InGaZnO₄ (amorphous, low density, 5.53 g/cm³), O atom (bonded to 1 In, 1 Ga and 1 Zn at 1.81 to 2.12 Å), quenched, defect-free, sample ID 6 by r2SCAN (remark: such values missed their lab check; a learned potential made the glass) => quadrupole coupling C_Q of ¹⁷O 4.16 MHz, field-gradient asymmetry η 0.82